* B≡O3 in place of •Si≡O3 near the {0001} 4H-SiC–SiO₂ interface, depth 4.6 Å from interface 1 into amorphous SiO₂, 4H-SiC Si face (0001): r2SCAN meta-GGA (remark: one site in one model; not checked against measurements) passivation reaction energy (negative if exothermic) exchanging atoms with α-rhombohedral B and Si (Fermi level at mid-gap of 4H-SiC) -1.09 eV